Computed values

When one Cd atom on free-standing graphene with a divacancy whose 4 rim atoms each carry one H is calculated with r2SCAN+rVV10 (remark: not checked against measurements), the through-plane migration barrier across the sheet from the landing site is 3.90 eV.

We ran TASK on an O vacancy near the interface of amorphous HfO2 on one-layer WS2 (6.1 Å into the amorphous HfO2 from interface 1, at a site bonded to 3 Hf) (remark: one site in one model; shallow levels aren't counted; includes a wider rearrangement of the stack; a lower structure may be missing) and found that its thermodynamically stable charge state over the entire 1L-WS2 band gap is 2 e.

When oxygen-deficient Al-doped rutile TiO2 (2 Ti-site Al and 1 O vacancy in 24 f.u.) (lowest arrangement found, stress-free, space group Amm2, the ideal rutile cell's axes a ≤ b) is calculated with r2SCAN+rVV10 (remark: this method missed its lab check; functionals disagree on whether it's polar; the cell is polar, so this may be a frozen ferroelectric's response; undoped rutile TiO2 comes out much too soft), the polar soft-mode frequency ω_SM along a is 75 1/cm, the soft phonon frequency for polarization along b is 75 1/cm, the polar soft-mode frequency ω_SM along c is 58 1/cm, the proportion of the ionic dielectric response along a arising from the soft phonon is 0.15, the soft-mode fraction of the ionic dielectric constant along b is 0.15 and the proportion of the ionic dielectric response along c arising from the soft phonon is 0.59.

When a C atom (bonded to 2 H and 2 C) of intact adsorbed EtCOOH on bare Si(100), with buckled dimers (p(2×2)) (coverage 0.85 per nm²) is calculated with PBEsol ΔSCF on r2SCAN+rVV10 geometries, the C 1s core-electron binding energy (CEBE) from the adsorbate-free substrate's vacuum level on a scale anchored to one measured line is 289.52 eV.

When an isolated Fe⁰–W⁰ atom pair (lowest electronic state found, head-on collision, by centre-of-mass energy) is calculated with scalar-relativistic LDA (remark: not checked against measurements; lacks spin-orbit coupling, which matters here), the closest-approach distance at 1 eV is 1.501 Å, the closest-approach distance at 3 eV is 1.461 Å, the closest-approach distance at 10 eV is 1.367 Å, the closest-approach distance at 30 eV is 1.229 Å and the closest-approach distance at 100 eV is 1.032 Å.

We ran DD-RSH-CAM on Mn on Si's site in Si2ON2 [Cmc21] (remark: this charge state isn't settled) and found that its shortest Mn–O separation, defect charge +3 is 1.74 Å, its displacement of Mn from the lattice site in charge state +3 is 0.31 Å, its shortest Mn–O separation, defect charge +1 is 1.67 Å, its displacement of Mn from the lattice site in charge state +1 is 0.06 Å, its shortest Mn–O separation, defect charge 0 is 1.77 Å and its displacement of Mn from the lattice site in charge state 0 is 0.13 Å.

When an H atom (of a hydroxyl; nearest O at 0.989 and 1.61 Å; its O has In at 2.11 Å (which has 5 O), In at 2.12 Å (6 O)) at interstitial H (charge -1; as a hydroxyl; nearest metals Ga at 2.6 Å, In at 2.6 Å, In at 2.6 Å, In at 2.7 Å and In at 3.2 Å) in amorphous indium-gallium oxide (1:1 In:Ga) is calculated with r²SCAN (remark: such values missed their lab check, which had only other elements; a learned potential made the glass; it may ionize in a larger cell; metals trap two of the electrons, and in HSE06 such forms are almost never as stable as charge +1), the ²H QCC (C_Q) is 0.213 MHz and the electric-field-gradient (EFG) asymmetry η is 0.06.

When a C dangling bond (backed by three C, a C on a Si site of the top layer) near the interface of SiO2 on the polar faces of 4H-SiC (model 4) (0.9 Å into the 4H-SiC from interface 1, the Si face, (0001), of 4H-SiC against SiO2, total charge 0, reaction: C-H → bare C + H on a nearby anion) is calculated with HSE06 (remark: one path at one site in one model; this method missed its lab check), the E_a,fwd is 4.07 eV.

When gaseous Ag(dmap) (dmap: 1-dimethylamino-2-propoxo) is calculated with ωB97M-V//PBE0-D3(BJ), the electronic ground-state spin multiplicity is 1.

When electron-attachment-induced NH3 loss from gas-phase AlH(NH3) giving AlH⁻ is calculated with B2GP-PLYP-D3(BJ)//ωB97X-D3(BJ) (remark: not checked against measurements), the thermochemical threshold E_th(0 K) is 0.38 eV.

When a freestanding [110]-oriented nanowire, 1.31 nm in diameter, of CoAl [Pm-3m] (48 atoms per repeat, as Al24Co24, 300 K, current along the wire) is calculated with r2SCAN on rescaled PBEsol geometries (remark: not checked against measurements; the k-mesh may miscount a channel), the ballistic-limit conductance (chemical potential shift Δμ = -0.2 eV) is 8.52 G₀, the ballistic-limit conductance (chemical potential shift Δμ = -0.1 eV) is 7.65 G₀, the ballistic-limit conductance (chemical potential shift Δμ = +0.1 eV) is 7.92 G₀ and the ballistic-limit conductance (chemical potential shift Δμ = +0.2 eV) is 6.50 G₀.

When Sn on Zn's site with added H near the interface of amorphous Al2O3 on amorphous InGaZn4O7 (0.3 Å into the amorphous InGaZn4O7 from interface 1) is calculated with HISS (remark: one site in one model; a metastable level in HSE06; the glass itself may hold the carrier; its depth differs with its charge; the same calculation in HSE06 missed its lab check), the +3/+2 trap level above the valence band edge of amorphous InGaZn4O7 is 3.17 eV.

When a B-site vacancy in c-BAs (net spin 2 μB at charge -1 and 1 μB at charge -2) is calculated with r²SCAN (remark: the spin is unsure; the carrier changes its orbital on the way; other motions may carry the capture; such barriers missed their lab check, and real ones can be far lower), the non-radiative hole-capture barrier by Marcus theory, starting from charge state -2 is 1.99 eV.

When LaNi2Si [R-3m] (r2SCAN structure) is calculated with HSE06, the ⟨v_F⟩ is 7.27 ×10⁵ m/s.

When Cl_S point defect in suspended monolayer 1T-PtS2 is calculated with dielectric-dependent range-separated hybrid r2SCAN, the upper limit of the stable charge-state range is 1 e and the lowest accessible stable charge state q is -1 e.

When an m-ZrO2 (001) slab in vacuum (P21/c, 7 cation layers) (bare) is calculated with r2SCAN+rVV10 (remark: not checked against measurements; the k-mesh can miss a band edge), the depth of the bulk conduction band minimum below the mean vacuum level of the two faces is 3.46 eV.